Calculated properties

r2SCAN+rVV10 gives As₂OS₂ (P1, triclinic) an average Bader charge of As of 1.23 e, an average Bader charge of O of -1.20 e and an average Bader charge of S of -0.63 e.